crystal  symmetry  case  method  remark  γ_surf [J/m^2]
W6TeBr3Cl7 (11-26) surface  R32, No. 155  -  r2SCAN+rVV10  may be polar  0.37
LiSrBiMoO6 (10-2) surface  P21, No. 4  -  r2SCAN meta-GGA  -  0.56
NdYGaAlO6 (112) surface  P-1, No. 2  -  r2SCAN meta-GGA  -  1.51
BeAl2C2 (01-15) surface  R3m, No. 160  -  r2SCAN meta-GGA  -  2.15
ZnGa2SnN4 (102) surface  I-42m, No. 121  -  r2SCAN meta-GGA  -  1.86
Cu2SiSe3 (1-11) surface  P1, No. 1  -  r2SCAN meta-GGA  -  0.40
ThAl3 (210) surface  Pm-3m, No. 221  -  r2SCAN meta-GGA  perhaps lowered by a distortion  0.98
MoO3  R3c  (10-14) surface  r2SCAN+U  -  0.65
Rb2AgVSe4 (010) surface  Fddd, No. 70  -  r2SCAN+rVV10  perhaps lowered by a distortion  0.16
Sr2TiGeO6 (101) surface  P4/mmm, No. 123  alt. termination  r2SCAN meta-GGA  may be polar  1.50
Zn5Ga16Sn3SbAs23 (100) surface  P1, No. 1  -  r2SCAN meta-GGA  -  0.63
HfSb2  I4/mcm  (211) surface  r2SCAN+rVV10  -  1.22
SrPa2O6 (0001) surface  P-31m, No. 162  alt. termination  r2SCAN meta-GGA  may be polar  1.27
PtTlPb (101) surface  P4/nmm, No. 129  -  r2SCAN+rVV10  -  0.68
(C16H17ONSe)(C16H17O2N)  P1  (110) surface  r2SCAN+D4  -  0.10
VNiB3 (017) surface  Pmma, No. 51  ISPIN = 1  r2SCAN meta-GGA  -  2.10